Compound & Case & Theory & Remark & Reaction energy (final less initial state) [eV] \\
\hline
a Si dangling bond (backed by three O) near the interface of SiO2 on the polar faces of 4H-SiC & 4.6 Å into the amorphous SiO2 from interface 1, the Si face, (0001), of 4H-SiC against SiO2, total charge 0, reaction: Si• + HF → Si-F + H & LC-ωPBE & one path at one site in one model; the released atom ends up bonded, not free; an end point may not be fully relaxed; the reactants have a lower arrangement; not checked against measurements & -3.39 \\
regular O atom near the interface of amorphous Al2O3 on β-Ga2O3(-201) & 5.4 Å into the amorphous Al2O3 from interface 2, total charge +1, reaction: O-H → H on another O, sought towards the channel's middle & DFT (r2SCAN) & one path at one site in one model; the reactants have a lower arrangement; the products have a lower arrangement; not checked against measurements & 0.36 \\